optB88-vdW//rev-vdW-DF2 predicts that SiH3F* → SiH2F* + H* on the Si-terminated tetragonal WSi2(112) surface (remark: the same calculation in rev-vdW-DF2 missed its lab check) has an activation barrier from the adsorbed reactant of 0.35 eV and an energy of the transition state relative to the gas-phase reactant of 0.03 eV.

rev-vdW-DF2 predicts that CH3F(ads) → CH3(ads) + F(ads) on Si-terminated RhSi(011) (MnP type, axes b < a < c) (remark: this method missed its lab check; a structure isn't fully relaxed) has an activation barrier from the adsorbed reactant of 0.49 eV and an energy of the transition state relative to the gas-phase reactant of 0.19 eV.

optB88-vdW//rev-vdW-DF2 predicts that the reaction Ru(C6H6)(chd)* → Ru(chd)* + C6H6* on Ru(0001) precovered with 5.0 O per nm² (1.59 nm² cell, chd: 1,3-cyclohexadiene) (remark: the same calculation in rev-vdW-DF2 missed its lab check on clean surfaces' barriers; DFT didn't follow the whole path; the saddle is mainly another motion than the bond's breaking) has an activation barrier from the adsorbed reactant of 1.21 eV.

optB88-vdW//rev-vdW-DF2 predicts that CNH2* -> NH2* + C* at the Si-terminated tetragonal MoSi2 (112) surface (remark: the same calculation in rev-vdW-DF2 missed its lab check) has an activation barrier from the adsorbed reactant of 1.05 eV.

RPBE//rev-vdW-DF2 gives the reaction O3* → O2* + O* on Rh(111) precovered with 6.0 O per nm² (1.01 nm² cell) (remark: an adsorbed state may be short-lived; it may split as it lands) an activation barrier from the adsorbed reactant of 0.04 eV.

rev-vdW-DF2 predicts that the dissociation of adsorbed MoF3 into adsorbed MoF2 and F on Mo(110) (remark: this method missed its lab check) has an activation barrier from the adsorbed reactant of 0.35 eV.

optB88-vdW//rev-vdW-DF2 gives the reaction H2* → 2 H* on Ir(111) precovered with 2.5 (EtCp) per nm² (1.61 nm² cell) (remark: the same calculation in rev-vdW-DF2 missed its lab check on clean surfaces' barriers; it may split as it lands; the saddle is mainly another motion than the bond's breaking) an activation barrier from the adsorbed reactant of 0.46 eV.

rev-vdW-DF2 gives CHCHCHCCH* → CHCHCH* + CHC* on Si-terminated IrSi(011) (lattice parameters b < a < c) (remark: this method missed its lab check) an activation barrier from the adsorbed reactant of 1.32 eV.

optB88-vdW//rev-vdW-DF2 gives the dissociation of adsorbed CH3CH2CH2 into adsorbed CH3CH2CH and H on Co(0001) (remark: the same calculation in rev-vdW-DF2 missed its lab check) an activation barrier from the adsorbed reactant of 0.49 eV.

rev-vdW-DF2 gives the reaction CH2C(C)CH* → CH2CC* + CH* on N-terminated ε-TaN(10-11) (remark: this method missed its lab check) an activation barrier from the adsorbed reactant of 1.50 eV.

rev-vdW-DF2 predicts that the elementary step NiCl* → Ni* + Cl* on the (110) surface of NiAl with mixed Al/Ni termination (remark: this method missed its lab check) has an activation barrier from the adsorbed reactant of 0.44 eV.

optB88-vdW//rev-vdW-DF2 gives the reaction Al(N(CH3)2)2(CH3)* → Al(N(CH3)2)(CH3)* + N(CH3)2* on Al-terminated Al3Ta(110) (remark: the same calculation in rev-vdW-DF2 missed its lab check) an activation barrier from the adsorbed reactant of 0.88 eV and an energy of the transition state relative to the gas-phase reactant of -2.02 eV.